r²SCAN molecular dynamics gives the recoil ejection of CuH from the surface of initially bare Cu(111), then modified (added H: 9.1 per nm²) (kick along the outward normal to the group CuH as a whole with ligands that it shared with its neighbours, which has 9 Cu-Cu, 1 Cu-H and 2 H-Cu bonds to the surface and whose Cu lies 0.93 Å below the highest atom, 0.66 nm² cell at 0 K, one trajectory after a recoil of 5.359 eV) a gain in potential energy (at 136.15 fs) of 4.79 eV and a gain in potential energy (at 188.49 fs) of 4.94 eV.
r²SCAN molecular dynamics predicts that the recoil ejection of MoCl from the surface of initially clean Mo(100) with 2.5 Cl atoms added per nm² (kick along the outward normal to the group MoCl as a whole with ligands that it shared with its neighbours, which has 9 Mo-Mo and 1 Cl-Mo bonds to the surface and whose Mo lies 2.12 Å below the highest atom, 0.79 nm² cell at 0 K, one trajectory after a recoil of 8.093 eV) has a gain in potential energy (at 177.6 fs) of 6.64 eV and a gain in potential energy (at 226.72 fs) of 6.96 eV.